Calculated properties

Formula  Space group  System  Theory  Remark  Result
orthorhombic Ge4Se9  Pca21, orthorhombic  Cl_Se center, 4a position with (x, y, z) = (0.15, 0.34, 0.48)  HSE06  further charges may be stable  transition level ε(+/-) measured from the VBM 1.29 eV; transition level ε(+/-) measured down from the CBM 1.07 eV
orthorhombic Ta2Pd3Se8 (tantalum palladium selenide)  Pbam, orthorhombic  As_Se center, on the 4g position, fractional coordinates 0.03, 0.84, 0  r2SCAN with HSE06 band edges  -  transition level ε(0/-) measured from the VBM 0.49 eV; transition level ε(0/-) measured down from the CBM 0.75 eV
olivine-type Mg2GeSe4  -  Se_Ge center  r2SCAN with HSE06 band edges  further charges may be stable  transition level ε(+/0) measured from the VBM 0.67 eV; transition level ε(+/0) measured down from the CBM 1.76 eV; transition level ε(0/-) measured from the VBM 1.69 eV; transition level ε(0/-) measured down from the CBM 0.74 eV; transition level ε(-/2-) measured from the VBM 1.99 eV; transition level ε(-/2-) measured down from the CBM 0.44 eV
monoclinic HfZrO4 (hafnium zirconium oxide)  Pc, monoclinic  Ga_Hf–Ga_Hf complex, compositionally ordered alloy  r2SCAN  the host may rearrange around Ga_Hf–Ga_Hf(+1); a lower state of Ga_Hf–Ga_Hf(+1) may be missing; the host may rearrange around Ga_Hf–Ga_Hf(0)  transition level ε(+/0) measured from the VBM -0.77 eV